First-principles data

With DFT-PBEsol, we obtain for AsGeNi2Y in I4mm (in the YNi2GeP lattice) a softest optical mode frequency at q = 0 (negative if unstable) of 91.45 cm-1.
With hybrid DFT (HSE06), we obtain for CuGe2La2Pd in P-6m2 a softest optical mode frequency at q = 0 (negative if unstable) of 37.98 cm-1.
With DFT (r2SCAN), we obtain for As2Ga2InN in Imm2 (strained +2.25% in shear between [100] and [001]) a softest optical mode frequency at q = 0 (negative if unstable) of 63.08 cm-1.
With DFT (LDA), we obtain for BrH2La in R-3m a softest optical mode frequency at q = 0 (negative if unstable) of 41.57 cm-1.
With PET-OMat-S (machine-learned potential), we obtain for In4GaAl3As8 in P-4m2 a softest optical mode frequency at q = 0 (negative if unstable) of 35.51 cm-1, an isotropic average of the lattice thermal conductivity tensor at 300 K of 15.44 W/m-K, a lattice thermal conductivity perpendicular to the c axis at 300 K of 17.69 W/m-K, a c-axis κ_lat at 300 K of 10.94 W/m-K and a direction-averaged lattice contribution to the thermal conductivity at 300 K with every element isotopically pure of 15.47 W/m-K.
Calculations on IrRhSe6Sr in P312 with hybrid DFT (HSE06) yield a softest optical mode frequency at q = 0 (negative if unstable) of -41.02 cm-1.
Calculations on AgAlZr in P-6m2 ([0001] axis strained uniaxially by +0.75%) with MACE-MPA-0 (machine-learned potential) yield a softest optical mode frequency at q = 0 (negative if unstable) of 92.68 cm-1.
Calculations on C2NbSi in R3m with DFT-PBEsol yield a softest optical mode frequency at q = 0 (negative if unstable) of 137.2 cm-1.
With DFT (r2SCAN), we obtain for C4LaY in Cmmm a softest optical mode frequency at q = 0 (negative if unstable) of 88.76 cm-1.
With DFT (r2SCAN), we obtain for Br2H4MgO2 in C2/m (in the MgH4O2I2 lattice) a softest optical mode frequency at q = 0 (negative if unstable) of 13.49 cm-1, a ⟨ε∞⟩ of 2.292 and a long-wavelength refractive index n∞ averaged over polarisation directions of 1.514.
Calculations on Cu2SiO4 in I-42d (+1.6% biaxial strain in the (001) plane, other dimensions held) with DFT (r2SCAN) yield a softest optical mode frequency at q = 0 (negative if unstable) of -43.25 cm-1.
With DFT-PBEsol, we obtain for HfZn4Zr in F-43m a softest optical mode frequency at q = 0 (negative if unstable) of 102.3 cm-1.